Calculated properties

| Formula | Symmetry | Case | Theory | Median heat-carrier MFP [nm] | Median phonon group velocity (heat-carrying modes) [km s⁻¹] | Median lifetime of the phonons responsible for heat conduction [ps] |
|---|---|---|---|---|---|---|
| Ba3LaYS6 | R-3c, rhombohedral | absolute temperature 300 K | r2SCAN+rVV10 | 27 | 2.4 | 10 |
| wurtzite AlAs | P63mc, hexagonal | absolute temperature 300 K | r2SCAN meta-GGA | 350 | 3.0 | 97 |
| RbIO4 | I41/a, tetragonal | absolute temperature 300 K | r2SCAN meta-GGA | 7.7 | 1.6 | 4.3 |
| orthorhombic perovskite LaTmO3 | - | absolute temperature 300 K | r2SCAN meta-GGA | 36 | 2.7 | 12 |
| Ba3Sb2 | P-3m1 | at 300 K | r2SCAN+rVV10 | 19 | 1.6 | 11 |
| Ca2AgF6 | P-1, triclinic | absolute temperature 300 K | r2SCAN meta-GGA | 13 | 2.7 | 4.1 |
| MgV2O4 | I41/a, tetragonal | absolute temperature 300 K | r2SCAN+U | 150 | 4.2 | 32 |
| double perovskite LiSm2OsO6 | - | absolute temperature 300 K | r2SCAN meta-GGA | 37 | 2.5 | 11 |
| SnSeS | C2/m, monoclinic | absolute temperature 600 K | r2SCAN+rVV10 | 25 | 2.6 | 8.9 |
| Sr5As2P6 | C2/m | at 600 K | r2SCAN+rVV10 | 21 | 2.5 | 6.5 |
| Lu6WO12 | R-3, rhombohedral | absolute temperature 600 K | r2SCAN meta-GGA | 20 | 2.5 | 6.5 |
| Y3Sc2Al3O12 | Ia-3d, cubic | absolute temperature 300 K | r2SCAN meta-GGA | 89 | 4.2 | 15 |
| Ba2SrAl2As4 | C2/m, monoclinic | absolute temperature 600 K | r2SCAN+rVV10 | 12 | 2.0 | 5.5 |
| CoPdF6 | R-3, rhombohedral | absolute temperature 300 K | r2SCAN+U | 32 | 3.2 | 9.9 |
| AgMn3O8 | C2/m, monoclinic | absolute temperature 300 K | r2SCAN+U | 19 | 2.7 | 6.7 |
| Fe6Ga5 | C2/m | at 300 K | r2SCAN meta-GGA | 20 | 2.6 | 6.3 |